- single gas-phase pair of neutral Nb and In atoms, lowest electronic state found, classical scattering, repulsive part of the potential, vs. center-of-mass energy: scalar-relativistic r2SCAN (remark: not checked against measurements) MTCS at 100 eV 5.25 Å², MTCS at 300 eV 3.27 Å², MTCS at 1000 eV 1.84 Å², MTCS at 3000 eV 0.995 Å²
- single gas-phase pair of neutral Br and Nb atoms, lowest electronic state found, classical scattering, repulsive part of the potential, vs. center-of-mass energy: scalar-relativistic ωB97M-V (remark: not checked against measurements) MTCS at 100 eV 4.78 Å², MTCS at 300 eV 2.96 Å², MTCS at 1000 eV 1.55 Å², MTCS at 3000 eV 0.822 Å²
- single gas-phase pair of neutral Al and Sn atoms, lowest electronic state found, classical scattering, repulsive part of the potential, vs. center-of-mass energy: scalar-relativistic ωB97M-V (remark: not checked against measurements; the basis may hold a barely bound electron too tightly) MTCS at 3000 eV 0.558 Å²
- single gas-phase pair of neutral Sr and Rh atoms, lowest electronic state found, classical scattering, repulsive part of the potential, vs. center-of-mass energy: scalar-relativistic LDA (remark: not checked against measurements) MTCS at 100 eV 4.48 Å², MTCS at 300 eV 2.99 Å², MTCS at 1000 eV 1.72 Å², MTCS at 3000 eV 0.897 Å²
- single gas-phase pair of neutral Be and Hg atoms, lowest electronic state found, classical scattering, repulsive part of the potential, vs. center-of-mass energy: scalar-relativistic CCSD(T) (remark: not checked against measurements) MTCS at 100 eV 2.65 Å², MTCS at 300 eV 1.48 Å², MTCS at 1000 eV 0.673 Å², MTCS at 3000 eV 0.295 Å²
- an isolated pair of neutral He and Br atoms, lowest electronic state found, classical scattering by the repulsive part of the potential, by centre-of-mass energy: scalar-relativistic r2SCAN (remark: not checked against measurements) MTCS at 100 eV 1.45 Å², MTCS at 300 eV 0.712 Å², MTCS at 1000 eV 0.263 Å², MTCS at 3000 eV 0.0938 Å²
- single gas-phase pair of neutral N and Cl atoms, lowest electronic state found, classical scattering, repulsive part of the potential, vs. center-of-mass energy: scalar-relativistic ωB97M-V (remark: not checked against measurements) MTCS at 100 eV 2.01 Å², MTCS at 300 eV 1.14 Å², MTCS at 1000 eV 0.464 Å², MTCS at 3000 eV 0.182 Å²
- single gas-phase pair of neutral Se and Y atoms, lowest electronic state found, classical scattering, repulsive part of the potential, vs. center-of-mass energy: scalar-relativistic LDA (remark: not checked against measurements) MTCS at 100 eV 4.64 Å², MTCS at 300 eV 2.83 Å², MTCS at 1000 eV 1.49 Å², MTCS at 3000 eV 0.792 Å²
- single gas-phase pair of neutral Ga and I atoms, lowest electronic state found, classical scattering, repulsive part of the potential, vs. center-of-mass energy: scalar-relativistic LDA (remark: not checked against measurements) MTCS at 100 eV 4.62 Å², MTCS at 300 eV 2.93 Å², MTCS at 1000 eV 1.65 Å², MTCS at 3000 eV 0.863 Å²
- single gas-phase pair of neutral Fe and As atoms, lowest electronic state found, classical scattering, repulsive part of the potential, vs. center-of-mass energy: scalar-relativistic CCSD(T) (remark: not checked against measurements; less sure, as one determinant describes the pair poorly) MTCS at 100 eV 3.67 Å², MTCS at 300 eV 2.30 Å², MTCS at 1000 eV 1.21 Å²
- single gas-phase pair of neutral Ca and Mn atoms, lowest electronic state found, classical scattering, repulsive part of the potential, vs. center-of-mass energy: scalar-relativistic r2SCAN (remark: not checked against measurements) MTCS at 100 eV 3.04 Å², MTCS at 300 eV 1.81 Å², MTCS at 1000 eV 0.971 Å², MTCS at 3000 eV 0.465 Å²
- single gas-phase pair of neutral Mg and Ba atoms, lowest electronic state found, classical scattering, repulsive part of the potential, vs. center-of-mass energy: scalar-relativistic LDA (remark: not checked against measurements) MTCS at 100 eV 4.33 Å², MTCS at 300 eV 2.37 Å², MTCS at 1000 eV 1.18 Å², MTCS at 3000 eV 0.555 Å²
- single gas-phase pair of neutral Pd and La atoms, lowest electronic state found, classical scattering, repulsive part of the potential, vs. center-of-mass energy: scalar-relativistic Hartree-Fock (remark: not checked against measurements) MTCS at 100 eV 5.18 Å², MTCS at 300 eV 3.48 Å², MTCS at 1000 eV 2.03 Å², MTCS at 3000 eV 1.10 Å²
- single gas-phase pair of neutral Mg and Hf atoms, lowest electronic state found, classical scattering, repulsive part of the potential, vs. center-of-mass energy: scalar-relativistic MP2 (remark: not checked against measurements; less sure, as one determinant describes the pair poorly) MTCS at 100 eV 3.81 Å², MTCS at 300 eV 2.20 Å², MTCS at 1000 eV 1.12 Å², MTCS at 3000 eV 0.565 Å²
- single gas-phase pair of neutral Ga and Se atoms, lowest electronic state found, classical scattering, repulsive part of the potential, vs. center-of-mass energy: scalar-relativistic CCSD(T) (remark: not checked against measurements) MTCS at 100 eV 3.78 Å², MTCS at 300 eV 2.38 Å²
- single gas-phase pair of neutral N and Kr atoms, lowest electronic state found, classical scattering, repulsive part of the potential, vs. center-of-mass energy: scalar-relativistic Hartree-Fock (remark: not checked against measurements) MTCS at 100 eV 2.64 Å², MTCS at 300 eV 1.52 Å², MTCS at 1000 eV 0.690 Å², MTCS at 3000 eV 0.301 Å²
- an isolated pair of neutral Rh and Cd atoms, lowest electronic state found, classical scattering by the repulsive part of the potential, by centre-of-mass energy: scalar-relativistic r2SCAN (remark: not checked against measurements) MTCS at 100 eV 5.15 Å², MTCS at 300 eV 3.29 Å², MTCS at 1000 eV 1.86 Å², MTCS at 3000 eV 1.03 Å²
- single gas-phase pair of neutral Be and V atoms, lowest electronic state found, classical scattering, repulsive part of the potential, vs. center-of-mass energy: scalar-relativistic MP2 (remark: not checked against measurements; less sure, as one determinant describes the pair poorly) MTCS at 100 eV 1.72 Å², MTCS at 300 eV 0.896 Å², MTCS at 1000 eV 0.362 Å², MTCS at 3000 eV 0.138 Å²
- an isolated pair of neutral Ni and Zn atoms, lowest electronic state found, classical scattering by the repulsive part of the potential, by centre-of-mass energy: scalar-relativistic r2SCAN (remark: not checked against measurements) MTCS at 100 eV 3.48 Å², MTCS at 300 eV 2.18 Å², MTCS at 1000 eV 1.15 Å², MTCS at 3000 eV 0.590 Å²
- single gas-phase pair of neutral N and Se atoms, lowest electronic state found, classical scattering, repulsive part of the potential, vs. center-of-mass energy: scalar-relativistic PBE0 (remark: not checked against measurements) MTCS at 100 eV 2.45 Å², MTCS at 300 eV 1.41 Å², MTCS at 1000 eV 0.648 Å², MTCS at 3000 eV 0.284 Å²
- single gas-phase pair of neutral S and Ga atoms, lowest electronic state found, classical scattering, repulsive part of the potential, vs. center-of-mass energy: scalar-relativistic CCSD(T) (remark: not checked against measurements) MTCS at 100 eV 3.21 Å², MTCS at 300 eV 1.88 Å², MTCS at 1000 eV 0.981 Å², MTCS at 3000 eV 0.464 Å²
- single gas-phase pair of neutral Al and Cl atoms, lowest electronic state found, classical scattering, repulsive part of the potential, vs. center-of-mass energy: scalar-relativistic r2SCAN (remark: not checked against measurements) MTCS at 100 eV 3.03 Å², MTCS at 300 eV 1.58 Å², MTCS at 1000 eV 0.717 Å², MTCS at 3000 eV 0.293 Å²
- single gas-phase pair of neutral Mg and Mo atoms, lowest electronic state found, classical scattering, repulsive part of the potential, vs. center-of-mass energy: scalar-relativistic LDA (remark: not checked against measurements) MTCS at 100 eV 3.62 Å², MTCS at 300 eV 2.06 Å², MTCS at 1000 eV 1.00 Å², MTCS at 3000 eV 0.473 Å²
- an isolated pair of neutral Br and Cd atoms, lowest electronic state found, classical scattering by the repulsive part of the potential, by centre-of-mass energy: scalar-relativistic CCSD(T) (remark: not checked against measurements) MTCS at 100 eV 4.73 Å², MTCS at 300 eV 3.03 Å², MTCS at 1000 eV 1.71 Å², MTCS at 3000 eV 0.889 Å²